First-principles data

| Crystal | Symmetry | experimental value | Theory | Remark | Result |
|---|---|---|---|---|---|
| Co$_{2}$KS$_{2}$ | I4/mmm, tetragonal | - | r2SCAN meta-GGA | the magnetic order is undecided | largest atom-resolved magnetic moment 2.20 μ_B; net magnetization 0.00 T; magnitude of the spin polarization at the Fermi level 0.0 %; FM stabilisation energy against the most favourable competing order -1 meV per magnetic atom |
| Cu2Te | P-3m1 | Cu2Te (phase not stated): density = 7.27 g/cm³ | HSE06 hybrid DFT | - | calculated minimum direct band gap 1.21 eV; theoretical density 6.67 g cm⁻³; decomposition energy ΔE$_{d}$ (compound minus competing phases) -10 meV atom⁻¹ |
| Co$_{3}$Ta | I4/mmm, tetragonal | Co3Ta (α, Cu3Au type, Pm-3m): density = 12.25 g/cm³ (X-ray density, metastable phase, X-ray diffraction) | r2SCAN meta-GGA | - | theoretical density 12.27 g cm⁻³; decomposition energy ΔE$_{d}$ (compound minus competing phases) 76 meV atom⁻¹; atomisation energy per atom 5.56 eV/atom; DOS at the Fermi level 0.86 per eV per atom |
| Li7Al | Im-3m | - | DFT (PBE) | - | calculated band gap 0.00 eV |
| NiFe2OsO6 | R3 | - | r2SCAN meta-GGA | - | volume 10.2 Å³/atom |
| GdCa$_{2}$F$_{7}$ | Immm, orthorhombic | - | r2SCAN meta-GGA | - | E$_{f}$ -4.22 eV/atom |
| ZrLi$_{2}$Br$_{4}$Cl$_{2}$ | C2/m, monoclinic | - | HSE06 hybrid DFT | - | calculated band gap 3.96 eV |
| Cu$_{2}$Sr$_{5}$F$_{12}$ | P4/mmm, tetragonal | - | HSE06 hybrid DFT | - | calculated minimum direct band gap 3.58 eV |